formula	symmetry	system	observed	method	remark	result
Fe2 S6 Te1	P4_2/mnm, tetragonal	under 15 GPa pressure	-	DFT (LDA)	-	D(E) averaged from about 0.4 eV below to about 0.4 eV above EF 0.707 states/eV per atom; spin polarization near the Fermi level -7.06 %; maximum spin magnetic moment on a single atom 0.863 μ_B
Li3 O4 P1	I-42m, tetragonal	-	-	r2SCAN+D4	doubtful	hole effective mass (harmonic mean over directions) 5.149 m₀
Al6N2P3As	P3m1	at 2 GPa	-	DFT-r2SCAN	-	ΔV/V0 -1.851 %
S1 Sc1 Se1	P-1, triclinic	-	-	SevenNet-l3i5 (machine-learned potential)	-	lowest q = 0 optical phonon frequency ν_opt (minus sign if imaginary) 56.86 cm-1
chalcopyrite AgGaS2	I-42d	-	band gap = 2.73 eV	evGW0@r2SCAN	-	theoretical min. direct gap 2.404 eV
C5H8Cl8Ta2O5	P2_1/c, monoclinic	-	-	PET-OMat-S+D3(BJ) (machine-learned potential)	-	K0 10 GPa
Al2 In2 P3 Sb1	Cm, monoclinic	constrained to the Ga2Al2P3Sb lattice	-	MACE-MPA-0+D3(BJ) (machine-learned potential)	-	Hill-averaged shear modulus GH 23.23 GPa; Hill Young's modulus EH 64.97 GPa; polycrystalline Poisson's ratio ν (Hill average) 0.398; polycrystalline longitudinal elastic wave velocity vl 5.415 km s⁻¹; S-wave velocity of the polycrystalline material 2.225 km s⁻¹; Debye temperature from elastic constants 267.4 K
ScNiPd3In	R3m	-	-	PET-OMat-S (machine-learned potential)	-	lowest q = 0 optical phonon frequency ν_opt (minus sign if imaginary) -64.77 cm-1
Fe2Pt3Pd7	C2/m	-	-	HSE12s	-	D(E) averaged from about 0.4 eV below to about 0.4 eV above EF 0.469 states/eV per atom; spin polarization near the Fermi level -51.73 %; maximum spin magnetic moment on a single atom 3.992 μ_B
Ge1 Li1 Na1 O6 Te1	R3, rhombohedral	+2% biaxial (0001) strain at constant perpendicular cell length	-	GW (G₀W₀@r2SCAN)	-	theoretical min. direct gap 6.029 eV
Ag5 Mn2 Sb1	I4mm, tetragonal	-	-	r2SCAN+rVV10	-	D(E) averaged from about 0.2 eV below to about 0.2 eV above EF 0.387 states/eV per atom; maximum spin magnetic moment on a single atom 4.399 μ_B
Fe2 Mo1	P6_3/mmc, hexagonal	-	a = 4.745, c = 7.734 Å (MgZn2 type, X-ray diffraction)	DFT-PBEsol	doubtful	a 4.613 angstrom; lattice constant c 7.636 angstrom; ρ_calc 9.801 g/cc; average distance from each atom to its closest neighbor 2.413 angstrom